Computed values

With r²SCAN, we obtain for I on the Se site in zincblende BeSe (I doping level: 3.7%) a cell length a of 5.182 Å, a mean distance between the dopant and its 4 nearest neighbours of 2.520 Å and a ΔV/V (per-atom volumes) of 1.143 %.
Calculations on InGa3As2Sb2 (Cm) with PET-OMat-S (machine-learned potential) yield a B0 of 48 GPa.
With HSE06, we obtain for Ge on the Si site in Ag2SiTe4Zn (I-42m, No. 121) (1/5 substitution) a calculated largest energy gap near the Fermi level of 0.823 eV and a calculated gap between the highest occupied and lowest unoccupied levels of 0.823 eV.
With DD-r2SCANH, we obtain for P on the S site (site 1 of 6) in ordered Cd0.875Zn0.125S (Amm2, No. 38) (1/16 substitution) a calculated gap between the highest occupied and lowest unoccupied levels of 0.000 eV.
With LAK, we obtain for a neutral O vacancy (3-fold site) in H3KO2 (P21/c, No. 14) (24-atom simulation cell) a calculated largest energy gap near the Fermi level of 4.579 eV and a calculated gap between the highest occupied and lowest unoccupied levels of 4.579 eV.
With r²SCAN, we obtain for the (010) surface of CaBiS2Br (C2/m) (6.0 Å film) an E_vac − E_CBM of 3.86 eV.
Calculations on the (100) face of KCO2H (Cmcm, No. 63) (film thickness 8.8 Å) with LDA yield a surface energy per unit area of 0.51 J/m2.
Calculations on AuBr2ClK2Rb2 (P2/m, No. 10) with MN12-SX yield a calculated energy band gap of 3.41 eV.
With r²SCAN, we obtain for a neutral Sn vacancy (next to 6 Au) in AuCuSn2 (P-3m1) (36-atom cell) a DOS within ~0.4 eV of EF of 0.348 states/eV per atom.
Calculations on Sn on the As site (site 1 of 3) in As3BrO6Pb2 (P21/m, No. 11) (1/12 substitution) with r²SCAN yield a ΔE_sub of 0.62 eV.
Calculations on AuIr2Zn4 (Cmmm, No. 65) with r2SCAN+SOC yield a DOS within ~0.4 eV of EF of 0.306 states/eV per atom.
Calculations on Ag2GaIn2Sn3 (C222, No. 21) with r²SCAN yield an E_f of 0.16 eV/atom.
Calculations on Hf5ZrVSb2 (Amm2) with PBEsol yield a DOS within ~0.4 eV of EF of 0.780 states/eV per atom, an isotropic shear modulus μ (Hill approximation) of 46.16 GPa, an isotropic Young's modulus in the Voigt–Reuss–Hill (VRH) scheme of 122.8 GPa, a maximum zone-centre vibrational frequency of the computational cell of 280.3 cm^-1, a mixing energy relative to Zr6VSb2 and Hf6VSb2 in the P-62m structure of 9.835 meV atom⁻¹ and a VRH Poisson's ratio of 0.330.
Calculations on Ni17Si (P-6m2, No. 187) (pair in the far arrangement) with r²SCAN yield a DOS within ~0.4 eV of EF of 1.300 states/eV per atom, a spin polarisation near the Fermi level of -71.56 %, a total spin moment per cell of 20.15 Bohr magnetons and a maximum site-projected spin moment of 0.727 Bohr magnetons.
With rev-vdW-DF2, we obtain for AuPt4 (I4/m, No. 87) a calculated energy band gap of 0.00 eV.
With PBEsol, we obtain for a neutral Pd vacancy (site 4 of 5) in Pd14ScZn (P4/mmm, No. 123) (32-atom simulation cell) a DOS within ~0.4 eV of EF of 1.089 states/eV per atom.